When As2Be5Se4Si (space group P-4m2, No. 115) (bands: hse06, direction: fastest, kelvin: 300, field: 100, length: 50) is calculated with ensemble Monte Carlo (on r2SCAN's valleys corrected by HSE06), the electron mobility parallel to the electric field (Monte Carlo) is 710 cm2/V·s. We ran hybrid DFT (HSE06) on AlO3Sc (space group P63mc, No. 186) and found that its calculated band gap is 5.8 eV. When B3Re (space group P63/mmc, No. 194) is calculated with DFT (r2SCAN), the crystal density is 10.17 g/cm^3, the E_hull (compound itself excluded from the hull) is 311 meV per atom, the crystal binding energy relative to isolated atoms is 6.50 eV per atom and the N(E_F) is 0.50 per eV per atom. We ran DFT (r2SCAN) on Hg2GaC (space group P21/c) and found that its transport spin polarization (negative if minority spins dominate) is 0.00 %, its minimum directional plasma frequency is 0.51 eV, its largest principal value of the plasma frequency tensor is 4.99 eV, its resistivity–mean free path product is 26.7 10⁻¹⁶ Ω m², its best-axis ρλ product is 16.1 10⁻¹⁶ Ω m² and its ρ_0λ along the worst transport axis is 678.0 10⁻¹⁶ Ω m². When BBe2LiO4 (space group I-42m, No. 121) (temperature: 300) is calculated with hybrid DFT (HSE06), the κ_ph at 300 K along the most thermally conductive direction, from the BTE at the HSE06 level is 92.08 W/(m K), the mean lattice contribution to the thermal conductivity at 300 K with all elements monoisotopic (Boltzmann equation, HSE06) is 93.17 W/(m K), the proportion of heat-carrying phonon scattering due to 4-phonon interactions at 300 K (Peierls-Boltzmann equation, HSE06 hybrid functional) is 2.6 %, the MFP below which phonons contribute 50% of κ_lat at 300 K (HSE06, BTE) is 86.8 nm, the 300 K lattice thermal conductivity (LTC) along a from the Peierls–Boltzmann equation using HSE06 is 87.00 W/(m K) and the b-axis lattice thermal conductivity at 300 K (HSE06, phonon BTE) is 87.00 W/(m K). We ran r2SCAN+rVV10 on BiMgPt (space group F-43m, No. 216) and found that its atomic volume is 22 Å^3/atom. We ran fully quasi-harmonic phonons in HSE06 (with r2SCAN's k-mesh correction) on BaY4Ge3Si2O17 (space group P21/m) and found that its α_V/3 (300 K, full QHA, HSE06) is 3.6 10⁻⁶/K. We ran DFT (r2SCAN) on Cd2I6Zn (space group Ccce, No. 68) and found that its magnetic moment is 0.0 Bohr magnetons per atom. When BO3Pr (space group P-1, No. 2) is calculated with hybrid DFT (HSE06) (remark: 4f levels left out), the calculated minimum direct energy gap is 6.81 eV. We ran DFT (r2SCAN) on Cu2ZnAl (space group P4/mmm) and found that its shear elastic modulus is 50 GPa and its E is 133 GPa. When Ca2N5Ti3 (space group R-3m, No. 166) is calculated with DFT (r2SCAN), the E_f is -1.7 eV per atom. We ran r2SCAN+rVV10 on Cu4Ge3Li7MgSi (space group P-43m, No. 215) and found that its bulk modulus B is 73 GPa. When GeSiB6 (space group Imma) is calculated with hybrid DFT (HSE06), the calculated minimum direct energy gap is 2.40 eV, the calculated energy gap including spin-orbit interaction is 2.26 eV, the crystal density is 3.33 g/cm^3 and the E_hull (compound itself excluded from the hull) is -1 meV per atom. We ran DFT (r2SCAN) on Fe8NiPd3 (space group P4/mmm) and found that its largest local moment is 3.09 Bohr magnetons, its saturation magnetic polarisation J_s is 1.91 T, its Fermi-level spin polarization magnitude is 70 % and its energetic preference for ferromagnetism over the lowest-lying alternative ordering is 9 meV per magnetic atom. We ran Meep, on r2SCAN with the gap of HSE06 on AgNaS3Si (space group Cc, No. 9) (gap: HSE06, wavelength: 193, period: 100, width: 30, height: 150) and found that its 193 nm extinction ratio as a wire-grid polarizer is 40.9 dB and its TM transmittance of the wire-grid polarizer at 193 nm is 27 %. When CCa2Cl2N2 (space group C2/m, No. 12) is calculated with r2SCANh, the magnetic moment is 0.0 Bohr magnetons per atom. We ran r2SCAN+D4 on As2Ge6P6Se3 (space group P31m, No. 157) and found that its bulk modulus B is 28 GPa. When F12Sb2Sn (space group Pa-3, No. 205) is calculated with DFT (r2SCAN), the ΔE_Q(¹¹⁹Sn) is 0.23 mm/s. We ran r2SCAN+rVV10 on Al3N4Y (space group Cm, No. 8) and found that its E_f is -1.5 eV per atom. We ran derived from displacements and Berry phases for the dielectric response (r2SCAN+U) on Fe2O4Sr (space group Pnma, No. 62) and found that its mean polar phonon frequency is 244 cm^-1. When I3OTa (space group C2/m, No. 12) is calculated with hybrid DFT (HSE06), the calculated band gap is 1.8 eV. When β-Ca is calculated with DFT (r2SCAN), the r2SCAN square-wire resistivity ρ (w = 8 nm, T = 300 K, any SOC correction included) is 26.6 micro-ohm cm, the r2SCAN Drude scattering time τ of electrons at 300 K, including any SOC correction is 22.7 fs, the ρ_ph(77 K) from Ziman's formula (r2SCAN, with any SOC correction) is 1.94 micro-ohm cm, the ω_p (r2SCAN + SOC correction, if any) is 4.88 eV, the r2SCAN phonon-limited temperature coefficient of resistivity α at 300 K with any correction for spin-orbit coupling is 0.343 % per K and the resistivity anisotropy ρ_max/ρ_min (r2SCAN, with any spin-orbit correction) is 1.00. We ran r2SCAN+rVV10 on KLiBa2Ag2Te6 (space group Pmmn) and found that its magnetic moment is 0.0 Bohr magnetons per atom. We ran DFT (r2SCAN) on Ca2LuS3 (space group P-3m1, No. 164) and found that its bulk modulus B is 75 GPa. We ran DFT (r2SCAN) on CmFeB (space group P4/nmm, No. 129) (remark: the magnetic order is undecided) and found that its largest local moment is 6.85 Bohr magnetons, its saturation magnetic polarisation J_s is 1.41 T, its Fermi-level spin polarization magnitude is 10 % and its energetic preference for ferromagnetism over the lowest-lying alternative ordering is 2 meV per magnetic atom. We ran HSE06+D3 on F3NO (space group Pnma, No. 62) and found that its calculated minimum direct energy gap is 8.26 eV, its crystal density is 1.81 g/cm^3 and its E_hull (compound itself excluded from the hull) is -95 meV per atom. When Ca2O4Pt (space group P-62m, No. 189) is calculated with DFT (r2SCAN), the shear elastic modulus is 69 GPa and the E is 177 GPa. When Li3Pd (space group Fm-3m) is calculated with DFT (r2SCAN), the photon-energy span of the hyperbolic band is 0.00 eV, the chroma C* is 8, the L* value is 85, the colour coordinate a* is 1, the b* value is 8 and the smallest eigenvalue of the plasma frequency tensor is 5.79 eV. We ran r2SCAN with the gap of HSE06, with independent particles on BiNbO4 (space group C2/c, No. 15) and found that its extinction coefficient κ of the film at a wavelength of 365 nm is 0.00 and its film refractive index at 365 nm is 2.75. We ran DFT (r2SCAN) on C6Li (space group Cmmm, No. 65) and found that its bulk modulus B is 169 GPa. We ran DFT (r2SCAN) on BeCP2 (space group I-42d) and found that its atomic volume is 12 Å^3/atom. We ran Boltzmann equation in PET-MAD, on a structure that the potential relaxed and DFT didn't on AgAl5Cs2Sb6 (space group P-4m2, No. 115) (temperature: 300) and found that its largest principal value of the lattice thermal conductivity tensor at 300 K (machine learning interatomic potential, phonon BTE) is 1.38 W/(m K), its smallest principal value of the MLIP-based BTE lattice thermal conductivity tensor at 300 K is 1.27 W/(m K), its κ_ph anisotropy ratio (max/min, 300 K, MLFF + BTE) is 1.09, its average isotopically pure lattice thermal conductivity at 300 K (BTE, machine-learning potential) is 1.31 W/(m K), its κ_C/(κ_P + κ_C) at 300 K (phonon BTE, ML potential) is 6.29 % and its relative contribution of four-phonon processes to the scattering of heat-carrying modes at 300 K, from the Boltzmann transport equation with a machine-learned potential is 23.8 %.